Computed values

1. Cu5 Mg1 (F-43m), neutral Mg-on-Cu antisite defect (MgCu) (6-fold site), 48-atom simulation cell: HSE12 density of states within about 0.4 eV of the Fermi level 0.261 states/eV per atom
2. Co1 Hf1 In5 (P4/mmm), neutral missing In atom (VIn) (12-fold site), 28-atom simulation cell: DFT (r2SCAN) density of states within about 0.4 eV of the Fermi level 0.423 states/eV per atom
3. La2 Sb2 Y1 (P4/mbm), Ga atom occupying a Sb lattice site (GaSb), 1 of 16 replaced: DFT (PBEsol) density of states within about 0.4 eV of the Fermi level 0.884 states/eV per atom
4. Nb3Ru4Al (P4/mmm), neutral Al-on-Nb antisite (14-fold site), 32-atom cell: DFT (r2SCAN) density of states within about 0.4 eV of the Fermi level 0.701 states/eV per atom
5. Ag6 Cu2 Ti1 (Immm): DFT (PBEsol) density of states within about 0.4 eV of the Fermi level 0.705 states/eV per atom, spin polarisation near the Fermi level 11.13 %, largest spin moment on one atom 0.502 μB, energy of mixing from TiCu8 and TiAg8 in the I4/mmm structure 63.45 meV/atom
6. Heusler Co₂FeSi, Sn atom occupying a Fe lattice site (SnFe), 12.5% Sn doping: TASK density of states within about 0.4 eV of the Fermi level 0.201 states/eV per atom, spin polarisation near the Fermi level 33.45 %, net spin moment of the cell 44 μB, largest spin moment on one atom 3.197 μB
7. Ag1 Fe1 Ni6 (P4/mmm), Cr atom occupying a Fe lattice site (CrFe), 1 of 4 replaced: optPBE-vdW (remark: doubtful: the run may have ended in a false, metastable or unconverged electronic or spin state) density of states within about 0.4 eV of the Fermi level 1.145 states/eV per atom, spin polarisation near the Fermi level -31.47 %, net spin moment of the cell 19.93 μB
8. Al4 La3 Si6 (P-3m1): DFT (PBEsol) density of states within about 0.4 eV of the Fermi level 0.360 states/eV per atom
9. Ir3 Mo1 (P6₃/mmc), Pb atom occupying a Mo lattice site (PbMo), 1 of 6 replaced: optB88-vdW density of states within about 0.4 eV of the Fermi level 0.581 states/eV per atom
10. MoPt2-type WPt₂: DFT (r2SCAN) density of states within about 0.4 eV of the Fermi level 0.500 states/eV per atom
11. Co1 Gd1 Pb1 Si2 (Fmm2): DFT (PBEsol) density of states within about 0.4 eV of the Fermi level 0.702 states/eV per atom, spin polarisation near the Fermi level -48.45 %, shear modulus (Hill average) 41.96 GPa, Young's modulus (Hill average) 110.8 GPa, largest spin moment on one atom 6.923 μB, energy of mixing from GdCoSi3 and GdCoPb3 in the I4mm structure 167.8 meV/atom
12. Mo4 V3 (R-3), W atom occupying a Mo lattice site (W_Mo) (next to 2 Mo and 6 V), 1 of 16 replaced: LDA (VWN) density of states within about 0.4 eV of the Fermi level 0.745 states/eV per atom
13. Fe5Al8 (I-43m): DFT (r2SCAN) density of states within about 0.4 eV of the Fermi level 0.356 states/eV per atom, spin polarisation near the Fermi level -33.82 %, largest spin moment on one atom 2.153 μB
14. Nb6 Pd1 Ta5 (Immm): DFT (PBEsol) density of states within about 0.4 eV of the Fermi level 1.009 states/eV per atom, shear modulus (Hill average) 47.22 GPa, Young's modulus (Hill average) 131.1 GPa, Poisson's ratio (Hill average) 0.389, longitudinal speed of sound in a polycrystal 4.545 km/s, transverse speed of sound in a polycrystal 1.940 km/s
15. In6AlP3As4 (Cm): hybrid DFT (HSE06) density of states within about 0.4 eV of the Fermi level 0.363 states/eV per atom
16. FeCoAs4 (P2/m), Pb substituting for As (next to 1 As, 2 Co and 1 Fe), 1 in 16: AM05 (remark: doubtful: the average over energy may be far from the value at the Fermi level itself, and can even change the other way) density of states within about 0.4 eV of the Fermi level 0.434 states/eV per atom
17. Mg1 Pd1 Y1 (P-62m), Cd atom occupying a Mg lattice site (CdMg), 1 of 9 replaced: DFT (PBEsol) density of states within about 0.4 eV of the Fermi level 0.733 states/eV per atom
18. As2 Ca1 Cu6 (P4/mmm), neutral B interstitial (Bᵢ), 36-atom simulation cell: DFT (PBEsol) density of states within about 0.4 eV of the Fermi level 0.318 states/eV per atom
19. Al1 Mg2 S8 Ti3 (R-3m), neutral Al-on-Ti antisite defect (AlTi), 28-atom simulation cell: DFT (PBEsol) density of states within about 0.4 eV of the Fermi level 0.500 states/eV per atom, spin polarisation near the Fermi level 33.64 %, net spin moment of the cell 2.905 μB, largest spin moment on one atom 0.627 μB
20. D019 Fe₃Ga, As atom occupying a Ga lattice site (AsGa), 1 of 6 replaced: HISS density of states within about 0.4 eV of the Fermi level 0.319 states/eV per atom, spin polarisation near the Fermi level -35.14 %, net spin moment of the cell 53.25 μB, largest spin moment on one atom 3.136 μB
21. ordered Sn₀.₂₅Ge₀.₆₂₅Si₀.₁₂₅ (Pm), neutral missing Sn atom (VSn) (next to 2 Ge and 2 Si), 32-atom simulation cell: DFT (r2SCAN) density of states within about 0.4 eV of the Fermi level 0.225 states/eV per atom
22. Mg12 Sc1 (I4/mmm): DFT (PBEsol) density of states within about 0.4 eV of the Fermi level 0.481 states/eV per atom
23. Y2Pd4GaSn3 (C222), Pt substituting for Pd (site 2 of 3), 1 in 12: rev-vdW-DF2 density of states within about 0.4 eV of the Fermi level 0.522 states/eV per atom
24. Zr14ReTe12 (I4/m): DFT (PBEsol) density of states within about 0.4 eV of the Fermi level 0.582 states/eV per atom
25. TiVMo6 (P4/mmm), Sn substituting for V, 1 in 4: LDA (VWN) density of states within about 0.4 eV of the Fermi level 0.739 states/eV per atom
26. In1 Nb1 V4 (F-43m), neutral missing Nb atom (Va_Nb), 24-atom simulation cell: hybrid DFT (HSE06) density of states within about 0.4 eV of the Fermi level 0.752 states/eV per atom
27. Cu3 O6 Ru1 (R-3), Co atom occupying a Ru lattice site (CoRu) (site 2 of 2), 1 of 4 replaced: DFT (PBEsol) density of states within about 0.4 eV of the Fermi level 0.676 states/eV per atom, spin polarisation near the Fermi level 1.85 %, net spin moment of the cell 0.795 μB, largest spin moment on one atom 0.381 μB
28. Ca1 Ir1 O8 Ti2 (Cmmm), neutral Ir-on-Ti antisite defect (IrTi), 24-atom simulation cell: DFT (r2SCAN) density of states within about 0.4 eV of the Fermi level 0.394 states/eV per atom
29. Hf3P (Cmcm), neutral H interstitial, 24-atom cell: r2SCAN+SOC density of states within about 0.4 eV of the Fermi level 0.551 states/eV per atom
30. Y2Pt4Ga3Si (C222), In substituting for Ga (4-fold site), 1 in 9: r2SCAN+SOC density of states within about 0.4 eV of the Fermi level 0.403 states/eV per atom
31. Ag1 As4 Ge1 Sn2 (I-42m), neutral missing Ag atom (VAg), 32-atom simulation cell: DFT (r2SCAN) density of states within about 0.4 eV of the Fermi level 0.313 states/eV per atom
32. C1 Ge1 Hf6 Si2 Ta2 (C2): BLYP density of states within about 0.4 eV of the Fermi level 0.420 states/eV per atom